DFT results

compound & system & theory & remark & result \\
\hline
antipolar o-phase of HfO$_{2}$ with space group P 2_1/b 2_1/c 2_1/a (Pbca) & in-plane cell vectors of the polar phase's (001) plane scaled by 0% biaxial strain, own orientation of lowest energy & r²SCAN+rVV10 & not checked against measurements & calculated E$_{gap}$ 4.9 eV \\
hydrolytic Si–F bond cleavage by aqueous acid (H$_{3}$O⁺) in the SiH(SiH$_{3}$)$_{2}$–F cluster model of halogen-etched Si & extra explicit waters: 3, etchant: 1 M, mechanism: associative & PBE0-D3(BJ)/SMD//B3LYP-D4 & this method missed its lab check; the change with temperature is unreliable; probably too high, as the hydronium must stay beside the bond & log10 k (Eyring, per bond, k in s⁻¹, 80 °C, 1 M etchant) -1.7; log10 k (Eyring, per bond, k in s⁻¹, 160 °C, 1 M etchant) -0.8 \\
O_i defect in amorphous In-Ga-Zn oxide, cation ratio In:Ga:Zn = 2:1:3 & at a site where it rests at charge 0 as a peroxide ion, with O bonded to Zn at 1.95 Å, Zn at 2.13 Å, In at 2.24 Å, and O bonded to Zn at 2.02 Å, Ga at 2.16 Å, Zn at 2.47 Å & r²SCAN & a learned potential made the glass; not checked against measurements, and a related check on crystals missed; a single hole may be bound too weakly; one site in one model; includes a lasting rearrangement of the glass; a lower form of another sort isn't counted & (-1/-2) level's depth below the conduction band minimum 0.87 eV; (-1/-2) level relative to the valence band maximum 0.23 eV \\
surface reaction Ir(CO)$_{3}$_ads → Ir(CO)$_{2}$_ads + CO_ads over Ir(111) & - & harmonic transition-state theory on optB88-vdW//rev-vdW-DF2 & the same calculation in rev-vdW-DF2 missed its lab check on barriers & lg(k$_{fwd}$/s⁻¹) at 200 °C 12.4; lg(k$_{fwd}$/s⁻¹) at 300 °C 12.5; lg(k$_{fwd}$/s⁻¹) at 400 °C 12.6; log10 k$_{b}$ (s⁻¹ per site, unit coverages) at 300 °C 9.4 \\
ruthenium–iodine neutral-atom pair in isolation & lowest-energy spin-unrestricted solution found & scalar-relativistic r²SCAN & - & net number of unpaired electrons at 0.9 Å 1; net number of unpaired electrons at 1 Å 1; net number of unpaired electrons at 1.1 Å 1; net number of unpaired electrons at 1.2 Å 1; net number of unpaired electrons at 1.3 Å 3; net number of unpaired electrons at 1.4 Å 1 \\
an extra Li atom in silicon-rich hydrogenated amorphous silicon nitride (SiN:H) with 13% H & charge +1, mean over cells & r²SCAN & not checked against measurements; the glass is a bond-switching model & effective migration barrier over 10 Å, measured from the lowest site 1.51 eV \\
O vacancy near the interface of amorphous Al$_{2}$O$_{3}$ on bixbyite In$_{2}$O$_{3}$(001) & 2.5 Å into the bixbyite In2O3 from interface 2, total charge 0, reaction: the O vacancy + H2 → 2 H on its cations & HSE06 + transition-state theory with a kT/h prefactor & one path at one site in one model; not checked against measurements & common logarithm of the forward rate coefficient in s⁻¹, with zero-point correction, at 125 °C 10.1; common logarithm of the forward rate coefficient in s⁻¹, with zero-point correction, at 400 °C 11.5; base-10 logarithm of the reverse rate constant (s⁻¹) including zero-point energy at 125 °C -3.6; base-10 logarithm of the reverse rate constant (s⁻¹) including zero-point energy at 400 °C 3.4 \\
3C-SiC (F-43m) at a substitutional As doping level of 7.6×10²⁰/cm³ (1.56% of Si sites) & periodically doped with neutral impurities, r2SCAN cell parameters from before doping, excluding SOC & r²SCAN & the same calculation in HSE06 missed its lab check & calculated Δ(E$_{C}$ − E$_{V}$) on doping for the host-like band edges -0.011 eV \\
wurtzite GaN alloyed with Zn and Ti at 16.7% and 16.7% of the cation sites, respectively & stress-free, one Ga$_{32}$Zn$_{8}$Ti$_{8}$N$_{48}$ SQS, homogeneous ferroelectric reversal along the path through the layered-hexagonal nonpolar reference & PBEsol & the same calculation in r2SCAN+rVV10 missed its lab check; real films switch at far lower fields & intrinsic coercive field from the maximum slope of the switching path, forward 26.3 MV/cm; intrinsic switching field from the maximum slope of the energy path, backward 27.1 MV/cm \\
V_O+2H complex in a-InGaZnO (In:Ga:Zn = 4:1:1) & averaged across sites & HSE06 (relaxed in HSE06) + transition-state theory with r²SCAN prefactors & a learned potential made the glass; not checked against measurements; in r2SCAN it would probably ionise first at some sites & order of magnitude (log10) of the per-second rate of the lowest-barrier H hop among the metals at 100 °C, charge state 0 0.8; order of magnitude (log10) of the per-second rate of the lowest-barrier H hop among the metals at 250 °C, charge state 0 4.3; order of magnitude (log10) of the per-second rate of the lowest-barrier H hop among the metals at 400 °C, charge state 0 6.2 \\
Ce-doped polar orthorhombic ZrO$_{2}$ (Pca2₁) with Ce on 9.38% of cation sites & zero pressure, single Zr$_{29}$Ce$_{3}$O$_{64}$ SQS realization, lowest switching path found with all atoms free to move independently, 32 f.u. & LDA & not checked against measurements & ΔE$_{sw}$ (switching barrier) 17.7 meV per formula unit \\
β-Si$_{3}$N$_{4}$ & Ti at an interstitial site, M$_{tot}$ = 2 μ_B at q = 0, M$_{tot}$ = 1 μ_B at q = -1, metastable state at q = -1 & HSE06 & one charge is never the lowest (negative U); such energies were too low in their lab check & vertical photoionization energy for electron emission from charge state -1 0.91 eV; photon energy of vertical emission on hole capture at charge -1, if radiative 4.85 eV \\
gaseous Fe(C6H6) & name: (benzene)iron & r²SCAN-D4//ωB97X-D3(BJ) & not checked against measurements; a structure keeps a stray imaginary mode & adiabatic IP 6.04 eV \\
MoO$_{2}$(NH$_{3}$)Br$_{2}$* dissociation to MoO$_{2}$(NH$_{2}$)Br$_{2}$* and H* on the Mo/N termination of β-Mo$_{2}$N(001) & - & harmonic transition-state theory on RPBE//rev-vdW-DF2 & a much lower path may exist & lg(k$_{fwd}$/s⁻¹) at 200 °C -6.2; lg(k$_{fwd}$/s⁻¹) at 300 °C -2.8; lg(k$_{fwd}$/s⁻¹) at 400 °C -0.5; log10 k$_{b}$ (s⁻¹ per site, unit coverages) at 300 °C -1.3 \\
clean (110) facet of Mo & reaction OctPO3H2 → C8H18O3P* + H* (by O-H scission; OctPO3H2 = octylphosphonic acid), 1.54 nm² supercell, gas pressure 10 Pa & transition-state theory on rev-vdW-DF2//r²SCAN+rVV10 & this method missed its lab check on sticking probabilities; crowded by its periodic images & log10(net TOF / s⁻¹) at 150 °C, without competing reactions 4.3; log10(net TOF / s⁻¹) at 250 °C, without competing reactions 4.2; log10(net TOF / s⁻¹) at 350 °C, without competing reactions 4.2; log10(net TOF / s⁻¹) at 450 °C, without competing reactions 4.1 \\
α-quartz SiO$_{2}$(0001) with a silanol number of 9.7 OH/nm² (all geminal) & etch step (*O)Si(OH)3 + H2O(g) + H2O(g) → *OH + H2O(g) + Si(OH)4(g) (H2O breaking the last Si-O back bond, with a second H2O as the proton's relay; once the site has reacted with 1 H2O), A$_{cell}$ = 1.44 nm² & HSE06-D3(BJ)//r²SCAN+rVV10 with a CCSD(T) cluster correction & r2SCAN+rVV10 missed its lab check on barriers; a better way to the gas may need less; a higher saddle may lie on the way & overall energy barrier (largest increase from any state to a subsequent one, including desorption) 2.43 eV \\
zinc-blende Ge$_{0.5}$Si$_{0.5}$ & Pb substituting for Si, ordered host, defect in charge state 0 & PBEsol (partly with r²SCAN force constants) + T-matrix and Boltzmann transport & the same calculation in r2SCAN missed its lab check; the real, disordered material conducts heat much less well & defect concentration n$_{d}$ that lowers κ$_{L}$ by 10% at room temperature 9.2e+17 cm⁻³; defect concentration n$_{d}$ that lowers κ$_{L}$ by 50% at room temperature 3.5e+19 cm⁻³ \\
hcp Ru(0001) / R-3m CaSi2(11-20) junction & bottom layer named first, 32:3 surface-cell coincidence, residual strain ≤ 1.1%, close-packed rows at 16° to those of the preceding crystal & PBEsol + Landauer transport & the same calculation in r2SCAN missed its lab check on sharp joins of pure metals; an idealized interface; a lower structure may exist & area-specific resistance 4.02 fΩ m²; average electron reflection coefficient, incident from the bottom Ru 90.9 %; mean electron reflection probability for incidence from the upper CaSi$_{2}$ 30.4 %; ballistic Landauer conductance per unit area 0.1509 ×10¹⁵ S/m² \\
Ruddlesden-Popper-type Ba$_{3}$Hf$_{2}$O$_{7}$ & pseudomorphic (001) layer, in-plane strain ε$_{xx}$ = ε$_{yy}$ = +2%, I4/mmm, indexed on the ideal RP cell with b ≥ a & r²SCAN+rVV10 & not checked against measurements; functionals give different space groups & lattice constant a 4.244 Å; unit-cell edge length b 4.244 Å; c lattice parameter 21.480 Å; unit-cell volume per formula unit (V/Z) 193.42 Å3; mean metal–anion–metal bridging angle between octahedra 178.9 deg \\
(Sc, W) co-doped TiO$_{2}$ in the α-PbO$_{2}$ structure (2 Sc and 1 W on Ti sites per 8 f.u.) & minimum-energy configuration among those examined, at zero applied stress & PBEsol & the same calculation in r2SCAN+rVV10 missed its lab check; these methods wrongly put other TiO2 phases below rutile; the α-PbO2-type cell's phonons weren't tested & energy difference ΔE relative to the rutile structure -52.0 meV per formula unit \\
amorphous Al$_{2}$O$_{3}$ with 7.2×10¹⁴ OH/cm² & reaction O-[C4H12NSi]* + MoO2Br2 → O-MoOBr2(O[C4H12NSi])* at a full inhibitor layer of bis(dimethylamino)dimethylsilane (bound by SiMe2(NMe2)2 + H* → SiC4H12N* + C2H7N; 1.8 per nm²), in-plane cell area 1.11 nm² & HSE06-D3(BJ)//r²SCAN+rVV10 & not checked against measurements; one patch of a glass that a learned potential made; the slab has a lower form & ΔE, separated reactants → adsorbed products -0.96 eV \\
rutile GeO$_{2}$ & Ta substituting for Ge, charge +1, atom: O with 2 Ge at 1.89 Å and 1 Ta at 1.97 Å, 2.0 Å from the defect & r²SCAN ΔSCF & such values missed their lab check & O 1s XPS chemical shift relative to the defect-free host 0.55 eV; initial-state component of the oxygen 1s XPS chemical shift, referenced to the defect-free host 0.63 eV; final-state relaxation contribution to the O 1s BE shift from the perfect-lattice value -0.08 eV \\
bromine–iodine neutral-atom pair in isolation & lowest electronic state found, relative to the separated-atom limit & scalar-relativistic r²SCAN & not checked against measurements & pair interaction energy at an interatomic distance of 0.7 Å 927.7 eV; pair interaction energy at an interatomic distance of 0.8 Å 564.4 eV; pair interaction energy at an interatomic distance of 0.9 Å 352.1 eV; pair interaction energy at an interatomic distance of 1 Å 228.2 eV; pair interaction energy at an interatomic distance of 1.1 Å 152.5 eV; pair interaction energy at an interatomic distance of 1.2 Å 103.3 eV \\
Co substituting for Al at the Σ3 (111)[1-10] symmetric tilt grain boundary in CsCl-type RuAl & 1.62 solute atoms per nm² & PBEsol & - & moment on the Co solute atom 1.39 μ_B \\